Calculated properties

Calculations on a near-interface Si dangling bond with three C back-bonds at SiO₂ on both polar faces of 4H-SiC, in model 3 (0.6 Å into the 4H-SiC from interface 1, the Si face, (0001), of 4H-SiC against SiO2, total charge 0, reaction: Si• + H2 → Si-H + H) with HISS + transition-state theory with a kT/h prefactor (remark: one path at one site in one model; the released atom ends up bonded, not free; the reactants have a lower arrangement; the same calculation in HSE06 missed its lab check) yield a log10 of the zero-point-corrected forward rate per second (at 125 °C) of 6.5 and a log10 of the zero-point-corrected forward rate per second (at 400 °C) of 9.4.
Calculations on a Si dangling bond (backed by three O) near the interface of SiO2 on Si(001) (model 2) (2.6 Å into the amorphous SiO2 from interface 1, total charge 0, reaction: Si• + H2O → Si-OH + H) with LC-ωPBE + transition-state theory with a kT/h prefactor (remark: one path at one site in one model; not checked against measurements) yield a log10 of the zero-point-corrected forward rate per second (at 125 °C) of 2.4, a log10 of the zero-point-corrected forward rate per second (at 400 °C) of 6.9, a log10 of the zero-point-corrected reverse rate per second (at 125 °C) of -6.7 and a log10 of the zero-point-corrected reverse rate per second (at 400 °C) of 1.6.